First-principles data

| crystal | functional | remark | rate per path of hopping on the terrace (400 °C) [s⁻¹] |
|---|---|---|---|
| single Mn adatom at an A step (with a square microfacet) of Ir(111) | transition-state theory on r2SCAN+rVV10 | this method missed its lab check on barriers; only a scale, as the barrier is under 3 kT | 1.3e+11 |